Within r²SCAN+rVV10, rhombohedral RhGeTe3 in R-3 (at 600 K) is found to have a median heat-carrier speed in the least thermally conductive direction of 1.1 km s⁻¹ and a median relaxation time τ of the heat carriers in the most thermally resistive direction of 61 ps.

Holes in CdZnS2 in P-4m2 was studied in r²SCAN with spin–orbit coupling, where its Seebeck coefficient α for a doping density of 1e+18/cm³ at 600 K equals 662 μV/K, its Seebeck coefficient α for a doping density of 1e+19/cm³ at 600 K equals 464 μV/K, its Seebeck coefficient α for a doping density of 1e+20/cm³ at 600 K equals 274 μV/K and its Seebeck coefficient α for a doping density of 1e+21/cm³ at 600 K equals 124 μV/K.